We ran r2SCAN+rVV10 on Ba₂Au₂Sb in C2/m and found that its N(E_F) is 0.39 per eV per atom.
When Y₃Cu₂Ga₄ in C2/m is calculated with DFT (r2SCAN), the minimum Cu–Ga interatomic distance is 2.46 Å, the minimum Y–Ga interatomic distance is 2.95 Å and the minimum Y–Cu interatomic distance is 3.01 Å.
We ran DFT (r2SCAN) on Mg2Pt5CuB2 in P4/mbm and found that its Pt 5d orbital occupancy per atom is 9.0, its occupied Pt 5d band centre relative to E_F is -4.28 eV, its Cu 3d orbital occupancy per atom is 9.7, its occupied Cu 3d band centre relative to E_F is -2.81 eV, its B 2p orbital occupancy per atom is 2.7 and its occupied B 2p band centre relative to E_F is -5.52 eV.
When Ag₄ZnAl₃ in I4/mmm is calculated with DFT (r2SCAN), the interband ε_2 at 3 eV is 8.4 and the interband ε_2 at 5 eV is 3.1.
When Ba₅Ta₄O₁₅ in P3̄m1 is calculated with DFT (r2SCAN), the ratio of bulk modulus to shear modulus is 1.90, the longitudinal acoustic velocity is 5.23 km/s, the v_t is 2.91 km/s, the average speed of sound is 3.24 km/s, the Debye temperature (Θ_D) is 397 K and the κ_ph,min is 1.0 W/m-K.
We ran DFT (r2SCAN) on NbFeGe2 in P4/nmm and found that its C11 is 248 GPa, its C12 is 140 GPa, its C13 is 98.4 GPa, its C33 is 233 GPa, its C44 is 92.9 GPa and its C66 is 139 GPa.
We ran DFT (r2SCAN) on CuNi6S8 in R-3 and found that its N(E_F) is 0.31 per eV per atom.
When NaHgCrCl₆ in P3̄1c is calculated with r2SCAN+U+rVV10, the CBM effective mass is 14.00 m₀.
We ran r2SCAN+U on RaNiAtO6 in C2 and found that its mean atoms-in-molecules (AIM) charge on Ra is 1.75 e, its mean atoms-in-molecules (AIM) charge on Ni is 1.48 e, its mean atoms-in-molecules (AIM) charge on At is 3.26 e and its mean atoms-in-molecules (AIM) charge on O is -1.08 e.
We ran DFT (r2SCAN) on SrYSi₃ in Cmcm and found that its resistivity–mean free path product along the worst axis is 37.6 ×10⁻¹⁶ Ω m².
We ran DFT (r2SCAN) on Nb₆ZnIn in Cmmm and found that its ⟨V_Bader⟩(Nb) is 17.6 Å³, its ⟨V_Bader⟩(Zn) is 16.5 Å³ and its ⟨V_Bader⟩(In) is 20.7 Å³.
When Ag3ZnGa6 in P-3m1 is calculated with DFT (r2SCAN) (remark: elastically unstable), the C11 is 89.6 GPa, the C12 is 70.8 GPa, the C13 is 57.5 GPa, the C33 is 166 GPa, the C44 is -9.7 GPa and the C14 is -3.8 GPa.
When Sm₂RuGe₂ in C2/m is calculated with DFT (r2SCAN), the reflectance (λ = 450 nm) is 44 %, the reflectance (λ = 550 nm) is 44 %, the reflectance (λ = 633 nm) is 45 % and the reflectance (λ = 650 nm) is 46 %.
We ran r2SCAN + SOC on Lu₃Au₃Sb₄ in I4̄3d and found that its VB spin splitting is 2 meV and its SOC-induced conduction-band spin splitting is 0.00 meV.
When La₂Pt₄AgGa₃ in P4̄m2 is calculated with DFT (r2SCAN), the optical absorption per unit volume of a small spherical particle in water between 400 and 700 nm is 20 μm²/μm³ and the optical absorption per unit volume of a small spherical particle in water between 700 and 1350 nm is 6.0 μm²/μm³.
We ran r2SCAN+rVV10 on Rb₂SiSe₃ in C2/m and found that its E(VB) − E(VB−1) is 0.08 eV.